At the PBEsol+U+V level, K3CoI5 [Pnma] (element: Co) shows an average U value from linear response theory of 4.77 eV, an average metal–ligand intersite Hubbard V from linear response of -0.22 eV and a PBEsol+U+V d-orbital weight at the VBM of 2 %.
According to PBEsol+U+V, CuFeO3 [R-3] (element: Cu) has an average U value from linear response theory of 9.33 eV, an average metal–ligand intersite Hubbard V from linear response of 1.29 eV and a PBEsol+U+V d-orbital weight at the VBM of 14 %.